{"formula": "monoclinic ZrO2", "case": "cobalt-on-zirconium substitution (Co_{Zr}), charge -2, spin 3/2, about C1 symmetry, nucleus: O with 2 Zr at 1.99 to 2.07 Å and 1 Co at 2.10 Å, 2.1 Å from the atom with the most spin", "xc": "r²SCAN on HSE06 geometries", "quadrupole coupling eQVzz/h of ¹⁷O [MHz]": -1.41, "net spin on the atom (in its Voronoi cell) [electrons]": 0.036}
{"formula": "m-HfO2", "case": "tungsten–calcium complex (W_{Hf}–Ca_{Hf}), charge +1, spin 1/2, about C1 symmetry, nucleus: O with 3 Hf at 2.04 to 2.19 Å, 2.8 Å from the atom with the most spin", "xc": "hybrid DFT (HSE06)", "remark": "this charge is never the stable one; the sign means little, as η is near 1", "quadrupole coupling eQVzz/h of ¹⁷O [MHz]": -1.38, "field-gradient asymmetry η": 1}
{"formula": "alpha-Al2O3", "sg": "R-3c", "case": "silicon–carbon complex (Si_{Al}–C_{Al}), charge -1, spin 1/2, about C1 symmetry, nucleus: O with 1 C at 1.43 Å and 3 Al at 1.92 to 2.07 Å, 1.43 Å from the atom with the most spin", "xc": "r²SCAN on HSE06 geometries", "quadrupole coupling eQVzz/h of ¹⁷O [MHz]": -7.82, "net spin on the atom (in its Voronoi cell) [electrons]": 0.056}
{"formula": "ordered Hf0.5Zr0.5O2", "sg": "Pc", "case": "tungsten–aluminum complex (W_{Hf}–Al_{Hf}), polar orthorhombic phase, Hf and Zr in alternate (001) planes, charge -2, spin 3/2, about C1 symmetry, nucleus: O with 1 Al at 1.87 Å and 2 Zr at 2.01 to 2.15 Å, 3.06 Å from the atom with the most spin", "xc": "r²SCAN on HSE06 geometries", "quadrupole coupling eQVzz/h of ¹⁷O [MHz]": -1.13, "net spin on the atom (in its Voronoi cell) [electrons]": 0.036}